Ba4AuGa (P4/mmm) by r²SCAN+rVV10 → unscreened free-electron (Drude) plasma energy 2.67 eV, smallest principal value of unscreened ħω_p 1.30 eV, lowest bulk plasmon energy 8.41 eV, −ε_1/ε_2 at 633 nm 0.33, solar-weighted absorptance of an optically thick sample 46 %, T_vis of a 10 nm film 45 %
CeRuSn (C2/m) by DFT (r2SCAN) → single-crystal elastic constant C44 47.0 GPa, single-crystal elastic constant C55 38.6 GPa, single-crystal elastic constant C66 41.1 GPa, single-crystal elastic constant C15 5.9 GPa, single-crystal elastic constant C25 4.1 GPa, single-crystal elastic constant C35 -15.0 GPa
KBa2AcO4 (P2/m) by DFT (r2SCAN) → electron effective mass along [010] 0.43 m_e, conduction-band effective mass along the [101] axis 0.43 m_e, conduction-band effective mass along the [10−1] axis 2.0 m_e
V12PdGa3 (Pmmm) by DFT (r2SCAN) → volume dependence of the magnetic moment, ∂ln m/∂ln V 8.18, bulk modulus B 147 GPa
K3Ce2YO6 (C2/m) by r²SCAN+U → theoretical minimum direct energy gap 1.35 eV
Sr3NiRu2O9 (P-3m1) by r²SCAN+U → E_above_hull 0.0 meV atom⁻¹, theoretical density 6.10 g cm⁻³
In4SbS8 (Cm) by r²SCAN+rVV10 → saturation magnetization 0.035 T
MgPdCuSi (F-43m) by DFT (r2SCAN) → mean Bader charge on magnesium atoms 1.62 e, mean Bader charge on palladium atoms -1.12 e, mean Bader charge on copper atoms -0.30 e, mean Bader charge on silicon atoms -0.20 e
Ca3NpPu2N6 (C2/m), 237Np Mössbauer parameters by DFT (r2SCAN) → neptunium isomer shift referenced to NpAl2 -24 mm/s
PdAg2Au (P4/mmm) by DFT (r2SCAN) → mean Bader charge on palladium atoms -0.10 e, mean Bader charge on silver atoms 0.18 e, mean Bader charge on gold atoms -0.27 e
LaCoRhAs2 (P4/nmm) by DFT (r2SCAN) → site-projected magnetic moment of Co 1.19 Bohr magnetons
Nb2VRu9 (P4/mmm) by DFT (r2SCAN) → unscreened free-electron (Drude) plasma energy 6.96 eV, smallest principal value of unscreened ħω_p 6.04 eV, lowest bulk plasmon energy 10.30 eV, −ε_1/ε_2 at 633 nm 0.15, solar-weighted absorptance of an optically thick sample 27 %, T_vis of a 10 nm film 10 %